First-principles data

NiCr<sub>2</sub>GeO<sub>6</sub> (R3) by r²SCAN+U => magnetization M 0.4 μB per atom